Computed values

Within HSE06@PBE, the (10-10) surface of wurtzite AlN (P63mc) (10.9 Å film) is found to have an ionization energy of 6.5 eV. As measured, AlN (P63mc) has an ionisation energy of 9.5 eV (air-exposed epitaxial film, unchanged after sputter and anneal, synchrotron ARUPS).
zinc-blende Si0.5Ge0.5 was studied in PET-OMat-S (machine-learned potential), where its volume equals 22 Å³/atom.
Within PBE+D3, a (001)-oriented B1 RbCl surface (13.1-Å-thick slab) (remark: doubtful: it includes the strain energy of another functional's geometry) is found to have a surface energy of 0.2 J/m2.
a (101)-oriented SrCo2Ge2 surface (I4/mmm) (7.5-Å-thick slab) was studied in PET-MAD-S 1.6 (machine-learned potential), where its surface energy equals 1.3 J/m2.
Within PBEsol, a (11-20)-oriented wurtzite InN surface (P63mc) (5.3-Å-thick slab) is found to have an ionization energy of 5.3 eV.
A zirconium-for-lanthanum substitution in LaYAl4 (F-43m) (site fraction 1/4) was studied in PBE, where its lattice constant a equals 7.941 Å, its mean distance from the doped site to its 16 nearest neighbours equals 3.272 Å and its change in volume per atom equals -2.988 %.
a (001)-oriented Li2CrO3 surface (C2/c) (9.3-Å-thick slab) was studied in PBE, where its largest spin moment on one atom equals 1.927 μB.
Mo substituting for W in HfWO4 (Cmmm) (1 in 4) was studied in PBEsol, where its substitution energy equals -0.8 eV.